DFT results

HfGe (Cmcm), no spin by r²SCAN => V/N 18.1 Å³ per atom